DFT results

1. pristine (100) surface of TiN, reaction ZnEt2 → ZnEt* + Et* (ZnEt2 = diethylzinc) at a full inhibitor layer of butanethiol (bound by BuSH → C4H9S* + ½ H2; 5.6 per nm²), less one molecule per cell,, 1.78 nm² periodic slab model: r2SCAN+rVV10 (remark: not checked against measurements; other bonds change too; the inhibitors move aside, over an unknown barrier; the reference layer relaxed to a lower form) reaction energy from the separated reactants to the adsorbed products -0.30 eV
2. OCH3-terminated α-cristobalite SiO2(101) (4.9 OCH3/nm²), reaction HfCl4 → HfCl3* + Cl* (opening one of the surface's Si-O bonds), 1.63 nm² periodic slab model: optB88-vdW//r2SCAN+rVV10 (remark: not checked against measurements) reaction energy from the separated reactants to the adsorbed products 0.47 eV
3. non-crystalline HfO2 with 6.7 surface OH groups per square nanometer, reaction O-H* + HfCpCl3 → O-Hf(C5H5)Cl2* + HCl (HfCpCl3 = trichloro(cyclopentadienyl)hafnium) at a full inhibitor layer of aniline (bound by aniline + OH* → C6H6N* + H2O; 4.2 per nm²), less one molecule per cell,, 1.19 nm² periodic slab model: r2SCAN+rVV10 (remark: not checked against measurements; one patch of a glass that a learned potential made; other bonds change too) reaction energy from the separated reactants to the separated products 0.44 eV
4. (2×2) oxygen-covered Ru(0001) surface (¼ ML in threefold hcp sites), reaction Ru(tmm)(CO)3 → Ru(tmm)(CO)2* + CO* (Ru(tmm)(CO)3 = tricarbonyl(trimethylenemethane)ruthenium) at a full inhibitor layer of aniline (bound by aniline → C6H6N* + ½ H2; 4.0 per nm²), less one molecule per cell,, 1.76 nm² periodic slab model: optB88-vdW//r2SCAN+rVV10 (remark: not checked against measurements) reaction energy from the separated reactants to the adsorbed products -0.86 eV
5. bare Cu(111), reaction HfCp(OMe)3 → Hf(OMe)3* + C5H5* (HfCp(OMe)3 = (cyclopentadienyl)trimethoxohafnium) at a full inhibitor layer of aniline (bound by aniline → C6H6N* + ½ H2; 5.4 per nm²), less one molecule per cell,, 1.48 nm² cell: rev-vdW-DF2//r2SCAN+rVV10 (remark: not checked against measurements) reaction energy from the separated reactants to the adsorbed products 0.84 eV
6. W(110) + (2×1)-O(3-fold hollow) at θ = 1/2, reaction HfCl4 → HfCl3* + Cl* at a full inhibitor layer of aniline (bound by aniline → C6H6N* + ½ H2; 3.5 per nm²), 1.70 nm² periodic slab model: optB88-vdW//r2SCAN+rVV10 (remark: not checked against measurements) reaction energy from the separated reactants to the adsorbed products 0.68 eV
7. H-terminated Si0.5Ge0.5(100)-(2×1) (one H per dimer atom), reaction Si-H* + B2H6 → Si-B2H5* + H2, 1.22 nm² periodic slab model: r2SCAN+rVV10 (remark: not checked against measurements; one random arrangement of the alloy) reaction energy from the separated reactants to the adsorbed products -0.05 eV, reaction energy from the separated reactants to the separated products -0.01 eV, desorption energy E_des of the gas-phase product 0.04 eV
8. amorphous Si3N4 with 4.3 NH2 and 4.3 NH per nm², carrying the product of N-H* + Ru(dmpd)2 → N-Ru(dmpd)* + Hdmpd, reaction Ru(dmpd)* + H2 → RuH* + Hdmpd, 1.16 nm² cell: optB88-vdW//r2SCAN+rVV10 (remark: not checked against measurements; its edge-sharing tetrahedra may be unusually reactive; one patch of a glass that a learned potential made; the precursor's own reaction is doubtful; the slab has a lower form) reaction energy from the separated reactants to the adsorbed products 0.31 eV, reaction energy from the separated reactants to the separated products 2.75 eV, desorption energy E_des of the gas-phase product 2.44 eV
9. Si(100)-(2×1):OH,H (one pair per dimer, OH confined to one side of the dimer row), reaction O-H* + MoCl5 → O-MoCl4* + HCl at a full inhibitor layer of (dimethylamino)trimethylsilane (bound by SiMe3(NMe2) + H* → SiC3H9* + C2H7N; 3.4 per nm²), less one molecule per cell,, 1.18 nm² periodic slab model: optB88-vdW//r2SCAN+rVV10 (remark: not checked against measurements) reaction energy from the separated reactants to the adsorbed products -1.12 eV, reaction energy from the separated reactants to the separated products -0.79 eV
10. 4H-SiC(0001) slab with every top-layer silicon atom terminated by one hydrogen atom, reaction Si-H* + Ru(tmm)(CO)3 → Si-Ru(CO)3(tmm·H)* (Ru(tmm)(CO)3 = tricarbonyl(trimethylenemethane)ruthenium), 0.98 nm² periodic slab model: ωB97M-V//r2SCAN+rVV10 (remark: not checked against measurements; on the hexagonally stacked one of this polytype's two terraces) reaction energy from the separated reactants to the adsorbed products -0.24 eV